crystal & case & theory & remark & result \\
\hline
amorphous GeSe network & reaction Ge-Se + HCl → Ge-Cl + H-Se of one molecule with one Ge-Se bond, at one 2.41 Å bond picked for a low transition state, with the attacked Ge bonded to 1 Se and 3 Ge, and the leaving Se to 2 Ge at an angle of 113° to the bond, before the molecule comes & r2SCAN+rVV10 & a learned potential made the glass & Bader charge on Ge at the site of attack 0.29 e; QTAIM charge of the leaving Se atom -0.61 e \\
amorphous GeO2 & reaction Ge-O + HBr → Ge-Br + H-O of one molecule with one Ge-O bond, at one 1.76 Å bond picked as typical, with the attacked Ge bonded to 4 O, and the leaving O to 2 Ge at an angle of 116° to the bond, at the transition state & r2SCAN+rVV10 & a learned potential made the glass; the highest of 2 saddles; the attacked bond doesn't fully break & Bader charge on Ge at the site of attack 2.42 e; QTAIM charge of the leaving O atom -1.28 e; QTAIM charge of the molecule's Br atom -0.62 e; QTAIM charge of the transferred H atom 0.66 e \\